DFT results

crystal & space group & system & theory & result \\
\hline
Al$_2$GaIn$_2$P$_5$ & I$\bar{4}$m2, #119 & - & GGA-PBEsol & cell volume per atom 22 Å³/atom \\
C12H12Se4 & C2/m & at 4.5 GPa & HISS+SOC & calculated smallest valence-to-conduction band gap at the same k-point 2.391 eV; hole effective mass (harmonic mean over directions) 0.942 m0 \\